transition-state theory on optB88-vdW//r²SCAN+rVV10 predicts that the reaction GeCl4 → GeCl3* + Cl* (opening one of the surface's Si-Si bonds) on H–Si(110) (every top-layer Si singly H-terminated) (1.25 nm² slab cell, gas phase at 10 Pa) (remark: r2SCAN+rVV10 missed its lab check on sticking probabilities; a lower path may exist; a structure isn't fully relaxed; with estimated vibrations) has a common logarithm of the net per-site reaction rate in s⁻¹ at 150 °C, competition from other reactions ignored of -27.8, a common logarithm of the net per-site reaction rate in s⁻¹ at 250 °C, competition from other reactions ignored of -22.5, a common logarithm of the net per-site reaction rate in s⁻¹ at 350 °C, competition from other reactions ignored of -18.8 and a common logarithm of the net per-site reaction rate in s⁻¹ at 450 °C, competition from other reactions ignored of -16.3.